Compound, System, Theory, Remark, Result
amorphous oxide with a metal composition of In:Ga:Zn = 1:2:1, "O atom (bonded to 1 In, 1 Ga and 1 Zn; to 2 In, 1 Ga and 1 Zn without the defect; 3.68 Å from the defect) at interstitial H (charge -1; as a hydroxyl; nearest metals Zn at 2.5 Å, Ga at 2.5 Å, Ga at 2.6 Å, Zn at 2.9 Å and Ga at 3.1 Å)", HSE06 on r²SCAN geometries, "such values missed their lab check; a learned potential made the glass; it may ionize in a larger cell; metals trap two of the electrons, and in HSE06 such forms are almost never as stable as charge +1; includes a lasting rearrangement of the glass", ¹⁷O C_Q 6.17 MHz
amorphous oxide with a metal composition of In:Ga:Zn = 1:3:2, "O atom (bonded to 2 Ga and 2 Zn; 3.09 Å from the defect) at interstitial H (charge -1; as H on metal; nearest metals Zn at 1.7 Å, Zn at 1.7 Å, Ga at 2.6 Å, Ga at 3.0 Å and Zn at 3.6 Å)", HSE06 on r²SCAN geometries, "such values missed their lab check; a learned potential made the glass; usually not the lowest form at this charge; the sign means little, as η is near 1", ¹⁷O C_Q -3.35 MHz
In-Ga-O in the amorphous phase (In:Ga at. ratio 1:1), "O atom (bonded to 3 In and 1 Ga; to 2 In and 1 Ga without the defect; 2.12 Å from the defect) at an O vacancy (charge +2; the missing O was bonded to 4 In; nearest metals In at 2.1 Å, In at 2.2 Å, In at 2.2 Å, In at 2.2 Å and Ga at 3.4 Å)", HSE06 on r²SCAN geometries, such values missed their lab check; a learned potential made the glass, ¹⁷O C_Q 3.44 MHz
low-density a-InGaZnO4 (ρ = 4.75 g/cm³), "O atom (bonded to 2 In and 1 Zn; 2.68 Å from the defect) at an O vacancy (charge 0; the missing O was bonded to 2 In and 1 Ga; nearest metals In at 1.5 Å, Ga at 1.7 Å, Zn at 2.5 Å, In at 2.7 Å and Ga at 3.0 Å)", HSE06 on r²SCAN geometries, such values missed their lab check; a learned potential made the glass; includes a lasting rearrangement of the glass, ¹⁷O C_Q 4.80 MHz
Ga-Zn-O in the amorphous phase (Ga:Zn at. ratio 1:2), "O atom (bonded to 4 Zn; 3.77 Å from the defect) at interstitial H (charge -1; as a hydroxyl; nearest metals Ga at 2.5 Å, Zn at 2.6 Å, Ga at 2.7 Å, Zn at 2.7 Å and Zn at 2.7 Å)", HSE06 on r²SCAN geometries, "such values missed their lab check; a learned potential made the glass; metals trap two of the electrons, and in HSE06 such forms are almost never as stable as charge +1", ¹⁷O C_Q 1.75 MHz
In-Zn-O in the amorphous phase (In:Zn at. ratio 2:1), "O atom (bonded to 3 In and 1 Zn; 2.91 Å from the defect) at interstitial H (charge +1; as a hydroxyl; nearest metals In at 2.6 Å, In at 2.6 Å, In at 2.9 Å, In at 3.4 Å and In at 3.5 Å)", DFT-r2SCAN, such values missed their lab check; a learned potential made the glass, ¹⁷O C_Q 3.11 MHz; quadrupolar asymmetry 0.58
amorphous In-Ga-Zn oxide (In:Ga:Zn = 3:1:1), "O atom (bonded to 2 In and 1 Ga at 1.83 to 2.20 Å), defect-free, quenched sample 7", DFT-r2SCAN, such values missed their lab check; a learned potential made the glass, ¹⁷O C_Q 5.33 MHz; quadrupolar asymmetry 0.19
amorphous In-Ga-Zn oxide (In:Ga:Zn = 1:3:6), "O atom (bonded to 2 Ga and 1 Zn at 1.85 to 1.99 Å), defect-free, quenched sample 7", DFT-r2SCAN, such values missed their lab check; a learned potential made the glass, ¹⁷O C_Q 5.93 MHz; quadrupolar asymmetry 0.27
non-crystalline Ga2O3, "O atom (bonded to 3 Ga; 2.55 Å from the defect) at an O vacancy (charge 0; the missing O was bonded to 4 Ga; nearest metals Ga at 2.0 Å, Ga at 2.1 Å, Ga at 2.3 Å, Ga at 2.3 Å and Ga at 3.1 Å)", DFT-r2SCAN, such values missed their lab check; a learned potential made the glass, ¹⁷O C_Q 4.39 MHz; quadrupolar asymmetry 0.39
amorphous In-Zn oxide (In:Zn = 1:2), "O atom (bonded to 1 In and 3 Zn; 3.79 Å from the defect) at interstitial H (charge +1; as a hydroxyl; nearest metals Zn at 2.3 Å, Zn at 2.5 Å, Zn at 2.5 Å, In at 2.6 Å and Zn at 2.7 Å)", LAK on r²SCAN geometries, "such values missed their lab check; a learned potential made the glass; the sign means little, as η is near 1", ¹⁷O C_Q -2.50 MHz
Ga-Zn-O in the amorphous phase (Ga:Zn at. ratio 1:1), "O atom (bonded to 2 Ga and 1 Zn at 1.83 to 1.91 Å), pristine structure from quench run 8", DFT-r2SCAN, such values missed their lab check; a learned potential made the glass, ¹⁷O C_Q 4.37 MHz; quadrupolar asymmetry 0.46
In-Ga-O in the amorphous phase (In:Ga at. ratio 3:1), "O atom (of a hydroxyl; neighbours In at 2.19 Å (which has 6 O), In at 2.24 Å (6 O), In at 2.48 Å (6 O); H at 0.979 Å; 0.98 Å from the defect) at interstitial H (charge +1; as a hydroxyl; nearest metals In at 2.5 Å, In at 2.7 Å, In at 2.9 Å, In at 3.0 Å and In at 3.1 Å)", LAK on r²SCAN geometries, such values missed their lab check; a learned potential made the glass, ¹⁷O C_Q -6.10 MHz; quadrupolar asymmetry 0.57